Task: estimate the r2SCAN result for ScTaO$_4$ (C2/m, #12).
Answer: formation energy -3.43 eV/atom

Task: estimate the r2SCAN result for the (20-21) surface of CeRh3B2 (P6/mmm).
Answer: work function 3.62 eV

Task: estimate the r2SCAN result for Cd$_2$Ga$_2$Se$_5$ (P2$_1$, #4).
Answer: energy of the cheapest swap of two unlike atoms 0.41 eV

Q: What does HSE06 give for Tl3ErSe3 (P21/m, No. 11) (remark: 4f levels left out)?
A: The computed band gap is 1.37 eV.

Q: What does r2SCAN give for the (10$\bar{1}$0) surface of Co$_2$GaGe$_2$ (P$\bar{3}$m1, #164) (no spin)?
A: The work function is 4.57 eV.

Q: What does r2SCAN give for the (100) surface of lapieite (CuNiSbS$_3$) (no spin)?
A: The surface energy is 0.44 J/m2.

Q: What does r2SCAN+rVV10 give for CsDyCdTe$_3$ (Cmcm, #63)?
A: The volume is 36.8 Å³/atom.

Q: What does r2SCAN give for Ba2Sb2O7 (Imma)?
A: The density is 6.42 g/cm³, the energy above competing phases is 19 meV/atom and the cohesive energy is 4.88 eV/atom.

Task: estimate the the study of doping limits (r2SCAN+rVV10, against HSE06's band edges) result for Ga$_5$As$_3$Te$_3$ (Pc, #7).
Answer: p-type doping limit above the valence-band top -0.38 eV and n-type doping limit below the conduction-band bottom 0.085 eV

Task: estimate the r2SCAN result for the (10$\bar{1}$1) surface of BaAgBi (P6$_3$/mmc, #194).
Answer: surface energy 0.54 J/m2

Q: What does HSE06 give for Zn$_5$SeS$_4$ (I$\bar{4}$, #82)?
A: The computed band gap is 3.15 eV.

Q: What does LDA give for Ti2Mo2C3 (C2/m)?
A: The bulk modulus is 258 GPa.

Q: What does r2SCAN give for CuCdIn (Fmmm, #69)?
A: The shear modulus is 21 GPa and the Young's modulus is 58 GPa.

Task: estimate the G0W0 from r2SCAN result for YSc3O6 (P21/m).
Answer: computed excess of the least direct gap over the band gap by G0W0, before the exciton 0.00 eV

Q: What does r2SCAN+rVV10 give for Gd$_2$Te$_5$ (Cmcm, #63)?
A: The density is 7.57 g/cm³, the energy above competing phases is -2 meV/atom, the cohesive energy is 4.24 eV/atom and the states at Fermi level is 0.17 per eV per atom.

Task: estimate the r2SCAN result for Hf$_3$TaN$_2$ (Cmcm, #63).
Answer: formation energy -1.26 eV/atom

Q: What does r2SCAN give for Er$_5$P$_4$Se (R$\bar{3}$m, #166) (remark: 4f moments left out)?
A: The magnetic moment is 0.00 μB/atom.

Q: What does r2SCAN+rVV10 give for the (010) surface of Al$_5$As$_3$S$_3$ (Cm, #8)?
A: The semilocal ionisation energy is 6.05 eV and the semilocal electron affinity is 4.11 eV.

Q: What does r2SCAN give for BaCuSi (P213)?
A: The formation energy is -0.35 eV/atom.

Task: estimate the PBEsol result for the (111) surface of RuSb (Pnma).
Answer: work function 4.57 eV

Q: What does RPBE give for the (01$\bar{1}$1) surface of 1T-RhTe$_2$ (P$\bar{3}$m1, #164)?
A: The adsorption energy of H by RPBE is 0.31 eV.

Q: What does r2SCAN give for PrNi$_2$Si$_2$ (I4/mmm, #139)?
A: The spin polarisation of the current, negative for the minority spin is 0.00 %, the lowest plasma frequency of any direction is 4.45 eV, the highest plasma frequency of any direction is 5.50 eV, the resistivity times mean free path is 11.1 10⁻¹⁶ Ω m², the resistivity times mean free path, along the best axis is 9.6 10⁻¹⁶ Ω m² and the resistivity times mean free path, along the worst axis is 12.0 10⁻¹⁶ Ω m².

Task: estimate the HSE06 result for CuMgInTe3 (Cm).
Answer: computed band gap 1.42 eV

Q: What does DD-RSH-CAM with spin-orbit coupling give for MgCd$_3$S$_4$ (Pmn2$_1$, #31)?
A: The computed excess of the least direct gap over the band gap by DD-RSH-CAM is 0.00 eV.

Q: What does r2SCAN give for CaRuSn2 (Cmcm)?
A: The computed band gap is 0.00 eV.

Task: estimate the r2SCAN result for the (010) surface of Zn$_2$AlO$_2$N (Imm2, #44).
Answer: surface energy 1.45 J/m2

Task: estimate the G0W0 with spin-orbit coupling result for Mg$_2$ZnSe$_2$S (Cmc2$_1$, #36).
Answer: computed band gap 4.19 eV

Q: What does r2SCAN give for TaTe4 (P4/ncc)?
A: The magnetic moment is 0.00 μB/atom.

Task: estimate the r2SCAN result for CuAsO$_4$ (C2/c, #15) (remark: with most of the surface rearranged).
Answer: elongation of the equilibrium shape 1.18, flatness of the equilibrium shape 1.24, share of the equilibrium shape on its main form of face 49 %, mean surface energy of the equilibrium shape 0.545 J/m², formation energy of a 5 nm particle -0.899 eV per atom and sphericity of the equilibrium shape 0.86

Task: estimate the derived from a search for surface states (r2SCAN+rVV10) result for Ag$_2$MgSnSeS$_3$ (Cm, #8) (remark: a learned potential puts a cut that couldn't be used 0.16 J/m² lower).
Answer: share of the crystal's semilocal gap that the face keeps 88 %

Task: estimate the r2SCAN result for Ca$_3$Pt$_2$Ga (Fd$\bar{3}$m, #227).
Answer: elongation of the equilibrium shape 1, flatness of the equilibrium shape 1, share of the equilibrium shape on its main form of face 51 %, mean surface energy of the equilibrium shape 0.577 J/m², formation energy of a 5 nm particle -0.633 eV per atom and sphericity of the equilibrium shape 0.91

Q: What does r2SCAN give for the (012) surface of Ni$_3$In$_6$Pb (Pmmn, #59) (no spin)?
A: The surface energy is 0.72 J/m2.